O9 Te4 in R-3, substitutional I impurity at the Te site (6-fold site), site fraction 1/8
functional: rev-vdW-DF2
remark: doubtful
total spin magnetic moment of the cell: 0.480 μ_B
largest on-site spin moment: 0.055 μ_B

MnAgIn2Se2S2 in Fmm2
functional: HSE06
largest on-site spin moment: 4.362 μ_B